formula, space group, case, functional, remark, result
cubic calcium difluoride, -, "La_Ca-V_F associate, net charge 0 e", r²SCAN, "such values missed their lab check, which had only other elements", "F 1s binding-energy shift from the defect-free crystal in the initial-state approximation (average of 3 atoms 2.4 Å from the defect center) 0.42 eV; Ca 2p binding-energy shift from the defect-free crystal in the initial-state approximation (average of 3 atoms 2.9 Å from the defect center) -0.31 eV; F 1s binding-energy shift from the defect-free crystal in the initial-state approximation (average of 3 atoms 3.0 Å from the defect center) 0.48 eV; F 1s binding-energy shift from the defect-free crystal in the initial-state approximation (average of 3 atoms 3.6 Å from the defect center) -0.14 eV; initial-state F 1s BE shift vs. pristine bulk (one atom, 3.7 Å from defect center) 0.33 eV; F 1s binding-energy shift from the defect-free crystal in the initial-state approximation (average of 2 atoms 4.0 Å from the defect center) -0.04 eV"
zinc-blende gallium monoarsenide, "F-43m, No. 216", "O_As-Zn_Ga associate, charge 0, atom: Zn with 3 As at 2.38 Å, part of the defect", PBEsol ΔSCF on r2SCAN geometries, "such values missed their lab check, which had only other elements; one k-point can split like atoms by about 0.3 eV", Zn 2p core-level binding energy shift relative to substitutional Zn on the Ga site in charge state -1 0.70 eV
a single Sn adatom on monolayer 1T-SnS2, -, -, r2SCAN+rVV10, this method missed its lab check on barriers; may depend on the cell and k-mesh, hopping barrier along the easiest diffusion direction 0.277 eV
solution-phase reaction [MoO3(OH)]⁻ + C4H6O5 ⇌ [MoO2(C4H4O5)(OH)(H2O)]⁻ in water, -, "ligand, in any protonation state: L-malate", ωB97M-V/SMD//B3LYP-D4 with no outer waters, "not checked against measurements, and ωB97M-V/SMD's mean absolute error on binding constants is 9.3 log units", base-10 logarithm of the equilibrium constant at 25 °C 2.6; standard molar Gibbs energy of reaction at 25 °C -14.9 kJ/mol
tantalum heminitride, "P-3m1, No. 164", "unsupported (0001) film with a thickness of 0.49 nm, made, 3 atomic layers thick, Ta surface and N subsurface layers on each side, 1.26 Å apart before relaxation", r²SCAN, not checked against measurements, E − E_bulk per atom at 0 K 1.082 eV atom⁻¹; excess energy normalized by the nominal surface area at 0 K 3.18 J/m2
hydroxylated monoclinic ZrO2(-111) surface (4.5 bridging OH/nm²), -, "surface Zr atom (bonded to 6 O, and to Cl of the adsorbate; 1.6 Å below the adsorbate-free surface's top heavy atom) beside reacted SOCl2 (split into OS (on O and Zr), HCl (with H from the slab, on Zr) and Cl (on Zr)), surface coverage 0.75 nm⁻²", HSE06 ΔSCF on r2SCAN+rVV10 geometries, "its lab check passed, but had no case like this; its calibration, in a metal, may not carry over; other products may be lower; less sure for a transition metal in a compound", "Zr 3d5/2 BE (vs. E_vac of the adsorbate-free surface, one-point calibration to experiment) 185.87 eV"
Nb diffusion along the Σ7 (21-30)[0001] symmetric tilt grain boundary in hcp Ru, -, -, r²SCAN, this method missed its lab check, energy of substitutional Nb relative to the lowest-energy Nb configuration there 0.00 eV; energy of the Nb_Ru–V_Ru pair relative to the most stable Nb state there 1.25 eV; energy difference between the Nb interstitial or interstitialcy and the most stable state of Nb there 1.10 eV
F-covered Si(100)-p(2×1) with all dimers doubly occupied (one F per dimer Si), -, "surface Si atom (bonded to F and 2 Si, and to C of the adsorbate; 1.4 Å below the adsorbate-free surface's top heavy atom; one of 2 alike) beside reacted CF2 (inserted into a surface Si-Si bond), surface coverage 0.85 nm⁻²", r2SCAN on r2SCAN+rVV10 geometries, other products may be lower, "ground-state Bader charge of Si 1.40 e; final-state partial charge on Si from Bader analysis, including the charge of the core hole 0.43 e"